Simulation summary

CsNa2AuO2 (Pnnm) by HSE06 → calculated bandgap energy 3.18 eV